DFT results

one-shot HSE06 on r2SCAN+rVV10 orbitals and geometries gives a free-standing (101) film of 6 cation layers cut from tetragonal (P42/nmc) HfO2 (indexed on a 3.6 × 3.6 × 5.2 Å cell, bare, doped with 1 Nb for Hf and 1 N for O per 45 Å² cell, dopants in the second cation layer) (remark: the same calculation in r2SCAN+rVV10 missed its lab check; the doped film is only metastable; the doped film is only metastable with the dopants in the middle) a segregation energy from the film's middle (negative if favorable) of -0.185 eV per Nb.